Simulation summary

When Rh3Ga in No. 139 is calculated with DFT-r2SCAN, the volume is 14 Å³/atom. We ran optPBE-vdW on InAl2B2BiSb4 in No. 44 and found that its density of states within about 0.2 eV of the Fermi level is 0.090 states/eV per atom.